First-principles data

When Li4AsH (Cmc21, no. 36) is calculated with HSE, the calculated band-gap energy is 2.34 eV.
We ran HSE on hexagonal BaTcO3 and found that its calculated band-gap energy is 2.90 eV.
In experiments on BN (P63/mmc), the band gap is 5.9 eV (hexagonal). We ran HSE06+D3 on boron nitride (P63/mmc, no. 194) and found that its calculated band-gap energy is 4.86 eV.
We ran r²SCAN on In2Ge3N4 (C2/m) (no spin) and found that its calculated band-gap energy is 0.00 eV.
When Ca4P2Se (Pbam, no. 55) is calculated with r²SCAN, the calculated band-gap energy is 1.07 eV.
When SrWBS5 (P21/c, no. 14) is calculated with r²SCAN, the calculated band-gap energy is 1.97 eV.
We ran HSE on ferric selenide (Imm2, no. 44) and found that its calculated band-gap energy is 1.70 eV.
We ran HSE on Cs2Ag2HgAs2 (C2/m, no. 12) and found that its calculated band-gap energy is 2.20 eV.
When Nb4SiS8 (F-43m, no. 216) is calculated with HSE, the calculated band-gap energy is 0.00 eV.
We ran r²SCAN+U on SrFeSi2O6 (I4/m) and found that its calculated band-gap energy is 2.62 eV.
When Be2AlPN4 (I-42m, no. 121) is calculated with r²SCANh, the calculated band-gap energy is 4.92 eV.
We ran r²SCAN+rVV10 on Sc2CHF (P3m1) and found that its calculated band-gap energy is 1.34 eV.
Experimentally, BiCuS2 (Pnma) has a band gap of 1.65 eV (approximate value). When emplectite (BiCuS2) is calculated with r²SCANh, the calculated band-gap energy is 1.35 eV.
When antiperovskite manganese nickel nitride (Pm-3m, no. 221) is calculated with r²SCAN, the calculated band-gap energy is 0.00 eV.
As measured, LiInSe2 (Pna21) has a band gap of 2.85 eV. We ran HSE on chalcopyrite lithium indium selenide and found that its calculated band-gap energy is 2.59 eV.
As measured, SbO2 (phase not stated) has an optical gap of 2.95 eV (UV spectroscopy). When SbO2 (R3m) is calculated with r²SCAN, the calculated band-gap energy is 1.97 eV.
When SrRhAl (P3m1, no. 156) is calculated with r²SCAN, the calculated band-gap energy is 0.00 eV.
When Cu24Fe2O15 (C2, no. 5) is calculated with r²SCAN+U, the calculated band-gap energy is 0.97 eV.
When TeS5 (C2, no. 5) is calculated with HSE, the calculated band-gap energy is 2.21 eV.
When Co3ZrO5 (Pc, no. 7) is calculated with r²SCAN+U+rVV10, the calculated band-gap energy is 1.41 eV.
As measured, ThC (Fm-3m) has a band gap of 0 eV (a metal, no gap). When ThC (C2/m) is calculated with r²SCAN, the calculated band-gap energy is 0.00 eV.
We ran DD-RSH-CAM on SiN2 (Pa-3, no. 205) and found that its calculated band-gap energy is 7.34 eV.
When Ac3BiTe3 (R3c, no. 161) is calculated with HSE06 with spin-orbit coupling, the calculated band-gap energy is 0.73 eV.
We ran r²SCAN on LaMnFeCrN4 (P1, no. 1) and found that its calculated band-gap energy is 0.00 eV.